Computed values

Crystal & Symmetry & Functional & Result \\
\hline
Y$_3$CSe & C2/c & DFT-r2SCAN & electric field gradient (EFG) V$_{zz}$ at selenium nuclei 1.49 ×10²¹ V/m²; asymmetry parameter of the electric field gradient at Se 0.32 \\
Al$_6$Au$_{12}$La & R$\bar{3}$m & DFT-r2SCAN & absorption cross section per unit volume of a small sphere in water from 400 to 700 nm 16 μm²/μm³; absorption cross section per unit volume of a small sphere in water from 700 to 1350 nm 2.6 μm²/μm³ \\
GaRuCoGe & F$\bar{4}$3m & DFT-r2SCAN & reflectance at 450 nm 50 %; reflectance at 550 nm 50 %; reflectance at 633 nm 53 %; reflectance at 650 nm 53 % \\
C$_8$H$_{18}$N$_2$O$_9$ & P2/c & r²SCAN+rVV10 & computed minimum vertical gap between the valence and conduction bands 5.36 eV \\
SnAu$_8$Sb$_2$ & P$\bar{1}$ & DFT-r2SCAN & electronic DOS at the Fermi energy 0.36 per eV per atom \\
Sc$_2$Si$_9$B$_{36}$C & Cm & DFT-r2SCAN & elastic constant C$_{46}$ 10.3 GPa \\
AuPtTi & P4/nmm & DFT-r2SCAN & distance between the nearest titanium and platinum atoms 2.67 angstrom; distance between the nearest platinum and gold atoms 2.74 angstrom \\
Sn$_4$Zn$_3$AgSr$_2$ & P$\bar{4}$m2 & DFT-r2SCAN & reflectance trough wavelength 580 nm; reflectivity at the bottom of the spectral dip 49 % \\
Ru$_3$Ni$_3$V$_2$ & Pmmm & DFT-r2SCAN & G 132 GPa; tensile modulus 341 GPa; Poisson's ratio 0.29; mass per unit volume 9.91 g/cc; bulk modulus of elasticity 268 GPa; universal elastic anisotropy index 0.93 \\
Sn$_3$Ga$_4$AgBa$_2$ & P$\bar{4}$m2 & DFT-r2SCAN & electric field gradient (EFG) V$_{zz}$ at barium nuclei -2.44 ×10²¹ V/m²; asymmetry parameter of the electric field gradient at Ba 0.32; magnitude of the Ba quadrupole coupling constant 13.9 MHz; highest zero-field quadrupole resonance frequency of the Ba nuclei 7.08 MHz; electric field gradient (EFG) V$_{zz}$ at silver nuclei -4.74 ×10²¹ V/m²; asymmetry parameter of the electric field gradient at Ag 0.00 \\
In$_5$Rh$_6$Zr & Cmmm & DFT-r2SCAN & imaginary part of the interband dielectric function at 0.5 eV 33; imaginary part of the interband dielectric function at 0.75 eV 23; imaginary part of the interband dielectric function at 1 eV 26; imaginary part of the interband dielectric function at 1.25 eV 25; imaginary part of the interband dielectric function at 1.5 eV 20; imaginary part of the interband dielectric function at 2 eV 19 \\
Tl$_4$IBr$_3$ & Cmmm & r²SCAN+rVV10 & electric field gradient (EFG) V$_{zz}$ at iodine nuclei 1.19 ×10²¹ V/m²; asymmetry parameter of the electric field gradient at I 0.89; magnitude of the I quadrupole coupling constant 19.9 MHz; highest zero-field quadrupole resonance frequency of the I nuclei 5.35 MHz \\
Sc$_2$SrSe$_4$ & Cmcm & r²SCAN+rVV10 & elastic constant C$_{11}$ 125 GPa; elastic constant C$_{12}$ 41.4 GPa; elastic constant C$_{13}$ 37.2 GPa; elastic constant C$_{22}$ 99.7 GPa; elastic constant C$_{23}$ 50.1 GPa; elastic constant C$_{33}$ 104 GPa \\
BaAg2Au & R-3m & DFT-r2SCAN & worst-axis resistivity scaling figure of merit ρ$_0$ × λ 34.6 ×10⁻¹⁶ Ω m² \\
Nb$_{12}$O$_{33}$Se & C2 & DFT-r2SCAN & per-atom electron population of the occupied Nb(4d) states 2.5; centre of gravity of the occupied Nb 4d states with respect to the top of the valence band -3.63 eV; per-atom electron population of the occupied Se(4p) states 1.4; centre of gravity of the occupied Se 4p states with respect to the top of the valence band -5.81 eV; per-atom electron population of the occupied O(2p) states 4.8; centre of gravity of the occupied O 2p states with respect to the top of the valence band -2.34 eV \\
SnBi$_6$Te$_{10}$ & R$\bar{3}$m & r²SCAN+rVV10 shifted to the HSE06 gap & computed absorption threshold measured from the band-gap energy 0.22 eV; E$_{onset}$ (direct absorption, α = 10/μm) 1.28 eV; α at 589 nm (direct transitions only) 100 per μm; ideal solar cell efficiency for a 0.5 μm thick absorber with direct absorption only 23.0 % \\